La2PdP2 (P63/mmc) by DFT (r2SCAN) => CIE 1976 lightness 68, CIELAB a* 1, yellowness (b*) 2, CIELAB chroma C* 3
Pd2GeO6 (C2/m) by r²SCAN+rVV10 => elastic stiffness C46 61.0 GPa